TASK run on an O vacancy with added H near the interface of amorphous HfO2 on amorphous SiO2, 2.0 Å into the amorphous HfO2 from interface 1 (remark: one site in one model; the passivant doesn't stay bonded at the defect; a nearby site is lower; a lower state of another sort isn't counted; includes a wider rearrangement of the stack; the same calculation in HSE06 missed its lab check) finished: ε(+3/+1) − E_VBM, a-HfO2 = 1.80 eV